First-principles data

When the SiH3O⁻ + In DEA channel of gaseous In(OSiH3) is calculated with CCSD(T)//ωB97X-D3(BJ) (remark: not checked against measurements), the thermochemical threshold at 0 K is 1.24 eV.

When the gas-phase dissociative ionization e⁻ + SiCl2(NCO) → SiCl(NCO)⁺ + Cl + 2 e⁻ is calculated with PBE0-D3(BJ)//ωB97X-D3(BJ) (remark: not checked against measurements), the thermochemical threshold at 0 K is 12.24 eV.

We ran B2GP-PLYP-D3(BJ)//ωB97X-D3(BJ) on dissociative electron attachment to gas-phase PbCl3 yielding PbCl2⁻ + Cl (remark: not checked against measurements) and found that its thermochemical threshold at 0 K is -0.76 eV.

When the electron-attachment-induced cleavage of vapor-phase NbO(OH)3 into neutral Nb(OH)3 and the atomic oxygen anion is calculated with CCSD(T)//ωB97X-D3(BJ) (remark: not checked against measurements; a ground state's spin is unsure), the thermochemical threshold at 0 K is 6.52 eV.

We ran CCSD(T)//ωB97X-D3(BJ) on the gas-phase dissociative electron attachment e⁻ + IrMe3 → IrMe2 + CH3⁻ (remark: not checked against measurements) and found that its thermochemical threshold at 0 K is 2.65 eV.

We ran B2GP-PLYP-D3(BJ)//ωB97X-D3(BJ) on the gas-phase dissociative electron attachment e⁻ + MoCp2Me2 → MoCpMe2⁻ + Cp (remark: not checked against measurements; a ground state's spin is unsure) and found that its thermochemical threshold at 0 K is 3.36 eV.

When the gas-phase ion-pair dissociation e⁻ + WO2S → WO2⁺ + S⁻ + e⁻ is calculated with r²SCAN-D4//ωB97X-D3(BJ) (remark: not checked against measurements), the thermochemical threshold at 0 K is 11.20 eV.

We ran ωB97M-V//ωB97X-D3(BJ) on the dissociative (e,2e) reaction of gas-phase CH3CF2CH3 leading to neutral CH3CF2CH2 and the H⁺ ion (parent molecule: 2,2-difluoropropane) and found that its thermochemical threshold at 0 K is 17.89 eV.

We ran PBE0-D3(BJ)//ωB97X-D3(BJ) on the gas-phase ion-pair formation e⁻ + CoCl2(NH3) → CoCl2⁻ + NH3⁺ + e⁻ (remark: not checked against measurements) and found that its thermochemical threshold at 0 K is 8.71 eV.

When gas-phase PtCl(CO)⁺ production via e⁻ + PtCl(CO)2 → PtCl(CO)⁺ + CO + 2e⁻ is calculated with CCSD(T)//ωB97X-D3(BJ) (remark: not checked against measurements), the thermochemical threshold at 0 K is 10.72 eV.

When the electron-attachment-induced cleavage of vapor-phase PO2Br into neutral PO2 and the atomic bromine anion is calculated with B2GP-PLYP-D3(BJ)//ωB97X-D3(BJ) (remark: not checked against measurements), the thermochemical threshold at 0 K is -0.49 eV.

We ran CCSD(T)//ωB97X-D3(BJ) on the gas-phase dissociative ionization e⁻ + HOI → IO⁺ + H + 2 e⁻ (remark: not checked against measurements) and found that its thermochemical threshold at 0 K is 13.81 eV.

We ran r²SCAN-D4//ωB97X-D3(BJ) on the gas-phase dissociative ionization e⁻ + Sn(iPr)(NMe2) → Sn(NMe2)⁺ + iPr + 2 e⁻ (remark: not checked against measurements) and found that its thermochemical threshold at 0 K is 8.22 eV.

We ran PBE0-D3(BJ)//ωB97X-D3(BJ) on the formation of the CO⁺/Mo(NH3)⁻ ion pair in electron collisions with free Mo(CO)(NH3) molecules (remark: not checked against measurements) and found that its thermochemical threshold at 0 K is 15.20 eV.

We ran r²SCAN-D4//ωB97X-D3(BJ) on the gas-phase dissociative ionization e⁻ + Mg(NMe2)(OH) → Mg(NMe2)⁺ + OH + 2 e⁻ (remark: not checked against measurements; a ground state's spin is unsure) and found that its thermochemical threshold at 0 K is 11.18 eV.

When dissociative electron attachment to gas-phase HfCl4(NH3) yielding HfCl3(NH3)⁻ + Cl is calculated with CCSD(T)//ωB97X-D3(BJ) (remark: not checked against measurements), the thermochemical threshold at 0 K is 4.07 eV.

We ran r²SCAN-D4//ωB97X-D3(BJ) on the gas-phase ion-pair dissociation e⁻ + SiCl3(NiPr2) → SiCl2(NiPr2)⁺ + Cl⁻ + e⁻ (remark: not checked against measurements) and found that its thermochemical threshold at 0 K is 7.50 eV.

We ran ωB97M-V//ωB97X-D3(BJ) on the gas-phase dissociative ionization e⁻ + NMe2Pr → nPr⁺ (rearranged) + NMe2 + 2 e⁻ (parent molecule: N,N-dimethylpropylamine) and found that its thermochemical threshold at 0 K is 10.36 eV.

When the gas-phase dissociative electron attachment e⁻ + AlMe2(OMe) → AlMe2 + OCH3⁻ is calculated with r²SCAN-D4//ωB97X-D3(BJ) (remark: not checked against measurements), the thermochemical threshold at 0 K is 3.33 eV.

When the gas-phase dissociative electron attachment e⁻ + B(NMe2) → B⁻ + NMe2 is calculated with B2GP-PLYP-D3(BJ)//ωB97X-D3(BJ) (remark: not checked against measurements), the thermochemical threshold at 0 K is 4.91 eV.

When electron-impact cracking of PF3 gas to PF2⁺ + F + 2e⁻ is calculated with B2GP-PLYP-D3(BJ)//ωB97X-D3(BJ) (remark: not checked against measurements), the thermochemical threshold at 0 K is 14.40 eV.

We ran ωB97M-V//ωB97X-D3(BJ) on the gas-phase ion-pair formation e⁻ + AlBr3(SMe2) → AlBr2(SMe2)⁺ + Br⁻ + e⁻ (remark: not checked against measurements) and found that its thermochemical threshold at 0 K is 7.14 eV.

We ran B2GP-PLYP-D3(BJ)//ωB97X-D3(BJ) on the polar dissociation of gaseous TiCl3(O2CH) under electron impact (negative ion: TiCl3⁻, positive ion: rearranged O2CH⁺) (remark: not checked against measurements) and found that its thermochemical threshold at 0 K is 9.66 eV.

When the process e⁻ + B(SH)2 → B(SH)⁻ + SH (DEA, gas phase) is calculated with CCSD(T)//ωB97X-D3(BJ) (remark: not checked against measurements), the thermochemical threshold at 0 K is 2.89 eV.

When the gas-phase ion-pair formation e⁻ + RhCp(NMe3) → Rh(NMe3)⁺ + Cp⁻ + e⁻ is calculated with B2GP-PLYP-D3(BJ)//ωB97X-D3(BJ) (remark: not checked against measurements; a ground state's spin is unsure), the thermochemical threshold at 0 K is 7.38 eV.

We ran B2GP-PLYP-D3(BJ)//ωB97X-D3(BJ) on dissociative electron attachment to gas-phase WClBr yielding WCl⁻ + Br (remark: not checked against measurements; includes a large, rough spin-orbit shift; a ground state's spin is unsure) and found that its thermochemical threshold at 0 K is 2.46 eV.

When the gas-phase dissociative electron attachment e⁻ + ZnEt(NEt2) → ZnEt⁻ + NEt2 is calculated with B2GP-PLYP-D3(BJ)//ωB97X-D3(BJ) (remark: not checked against measurements), the thermochemical threshold at 0 K is 2.31 eV.

We ran ωB97M-V//ωB97X-D3(BJ) on the gas-phase dissociative ionization e⁻ + S2Cl2 → SSCl + Cl⁺ + 2 e⁻ (parent molecule: disulfur dichloride) (remark: not checked against measurements) and found that its thermochemical threshold at 0 K is 15.20 eV.

We ran CCSD(T)//ωB97X-D3(BJ) on the gas-phase dissociative electron attachment e⁻ + PH(OMe) → P(OMe)⁻ + H (remark: not checked against measurements) and found that its thermochemical threshold at 0 K is 2.44 eV.

We ran r²SCAN-D4//ωB97X-D3(BJ) on the electron-attachment-induced cleavage of vapor-phase IrF3(OH) into neutral IrF2(OH) and the atomic fluorine anion (remark: not checked against measurements) and found that its thermochemical threshold at 0 K is 0.85 eV.

We ran CCSD(T)//ωB97X-D3(BJ) on the gas-phase dissociative ionization e⁻ + SeMe(NHMe) → SeMe + NHMe⁺ (rearranged) + 2 e⁻ (remark: not checked against measurements) and found that its thermochemical threshold at 0 K is 8.20 eV.

When the gas-phase dissociative electron attachment e⁻ + SnH2(OH) → SnH2⁻ + OH is calculated with ωB97M-V//ωB97X-D3(BJ) (remark: not checked against measurements), the thermochemical threshold at 0 K is 1.58 eV.